Computed values

1. Pt<sub>4</sub>Si<sub>3</sub>As(100) (space group P2<sub>1</sub>, monoclinic): GGA-PBEsol γ<sub>surf</sub> 0.73 J/m^2